DFT results

Calculations on ZrSnS<sub>4</sub> (110) (Imma) (5.1 Å thick) with PBEsol yield an E<sub>vac</sub> − E<sub>CBM</sub> of 4.9 eV.

Calculations on La<sub>3</sub>Ac (Pm-3m) with PET-OMat-S (machine-learned potential) yield a volume per atom of 39 Å³ per atom.

Calculations on CdMg<sub>2</sub>Zn<sub>2</sub>Te<sub>5</sub> (Pm) with PBEsol yield a formation energy of -0.5 eV/atom.

Calculations on the (100) surface of AlGa2N3 (Imm2) (9.5 Å film) with r²SCAN+D4+SOC (remark: doubtful: it includes the strain energy of another functional's geometry) yield a surface energy per unit area of 2.4 J/m^2.